Calculated properties

Within PBEsol, CGeNbSn (space group P3m1, No. 156) is found to have an energy of formation of 0.6 eV per atom.

Within PBE, Mg6O4SSe (space group P-3m1, No. 164) (SL with (m, n) = (2, 2)) (remark: doubtful: it includes the strain energy of another functional's geometry) is found to have an energy of formation of -2.0 eV per atom.

S2V (space group I-42d, No. 122) was studied in LDA (remark: doubtful: it includes the strain energy of another functional's geometry), where its energy of formation equals -0.6 eV per atom.

Within PBEsol, CdSSeZn (space group P3m1, No. 156) is found to have an energy of formation of -0.6 eV per atom.

Within vdW-DF-cx, Si2TiZr (space group Pmn2_1, No. 31) is found to have an energy of formation of -0.9 eV per atom.

HfZrTi2Si2Ge2 (space group Pm) (2 + 2 superlattice) was studied in PET-MAD-S 1.6 (machine-learned potential), where its energy of formation equals -0.8 eV per atom.

Within rev-vdW-DF2, a two-dimensional crystal of CoO2 is found to have an energy of formation of -1.0 eV per atom.

Within PET-OMat-S (machine-learned potential), HfTiSi2 (space group P21/m) is found to have an energy of formation of -0.8 eV per atom.

TiW2VC2 (space group Pm) was studied in PBE, where its energy of formation equals -0.4 eV per atom.

MoRe3 (space group P-6m2) was studied in LDA (remark: doubtful: it includes the strain energy of another functional's geometry), where its energy of formation equals 0.1 eV per atom.

CuZnO2 (space group P3m1) was studied in LDA, where its energy of formation equals -1.1 eV per atom.

S2Se2SnTi (space group P3m1, No. 156) was studied in PBE+D3(BJ), where its energy of formation equals -0.8 eV per atom.

Li4Ag2BiSb (space group P-4m2) (1 + 1 superlattice) was studied in r2SCAN, where its energy of formation equals -0.4 eV per atom.

Within r2SCAN, MgP2V (space group P6_3/mmc, No. 194) (remark: doubtful: it includes the strain energy of another functional's geometry) is found to have an energy of formation of -0.6 eV per atom.

Within LDA, AuNiPdSn (space group P3m1, No. 156) (remark: doubtful: it includes the strain energy of another functional's geometry) is found to have an energy of formation of -0.1 eV per atom.

Within PBE+D4, Hg2SSe2TeZn2 (space group R3m, No. 160) (SL with (m, n) = (2, 2)) (remark: doubtful: it includes the strain energy of another functional's geometry) is found to have an energy of formation of -0.3 eV per atom.

Within PBE, InGaSeS (space group Pm) (3 + 3 superlattice) (remark: doubtful: it includes the strain energy of another functional's geometry) is found to have an energy of formation of -0.5 eV per atom.

AlAsScV (space group Pm, No. 6) was studied in SCAN (remark: doubtful: it includes the strain energy of another functional's geometry), where its energy of formation equals -0.4 eV per atom.

AgCl2Na (space group Pmmn, No. 59) (SL with (m, n) = (2, 2)) was studied in PBEsol, where its energy of formation equals -1.1 eV per atom.

GeNi4Si3 (space group Pm, No. 6) was studied in r2SCAN (remark: doubtful: it includes the strain energy of another functional's geometry), where its energy of formation equals -0.4 eV per atom.

CoCu2Pt (space group P4mm, No. 99) was studied in SCAN (remark: doubtful: it includes the strain energy of another functional's geometry), where its energy of formation equals -0.1 eV per atom.

Within PBE, tetragonal H2Hf (remark: doubtful: it includes the strain energy of another functional's geometry) is found to have an energy of formation of -0.5 eV per atom. As measured, H2Hf (I4/mmm) has a formation enthalpy of -132 kJ/mol.

MoS4Ta (space group Cm, No. 8) was studied in r2SCAN+D3(BJ), where its energy of formation equals -1.2 eV per atom.

BiGaInSb (space group R3m, No. 160) (SL with (m, n) = (1, 1)) was studied in PET-MAD-S 1.6 (machine-learned potential), where its energy of formation equals -0.1 eV per atom.